At the HSE06@PBE level, orthorhombic barium diiodide (BaI2) [Pnma, orthorhombic] shows a calculated Eg of 4.1 eV.